Simulation summary

Crystal & Space group & System & Theory & Remark & Result \\
\hline
monoclinic Al$_3$Ga$_3$P$_5$Sb & Cm, no. 8 & germanium substituting for aluminum (site 1 of 3), sublattice concentration 1/9 & DFT-HSE06 & doubtful: it includes the strain energy of another functional's geometry & substitution energy 2.41 eV \\
HfS$_2$ & - & arsenic substituting for sulfur in a sheet, sublattice concentration 1/24 & PET-OMat-S (machine-learned potential) & - & substitution energy 2.63 eV \\
monoclinic CdGaInO$_4$ & Cm, no. 8 & hydrogen substituting for oxygen (next to 2 Cd, 1 Ga and 1 In), sublattice concentration 1/16 & DFT (LDA) & doubtful: it includes the strain energy of another functional's geometry & substitution energy 3.40 eV \\
tetragonal AlHf$_5$Pb$_2$ & I4/mcm, no. 140 & (101)-oriented surface, film thickness 12.3 Å & DFT-r2SCAN & - & mean distance to the nearest neighbour 2.867 Å; distance between the film's outermost nuclei 11.12 Å; shortest distance between two atoms 2.753 Å \\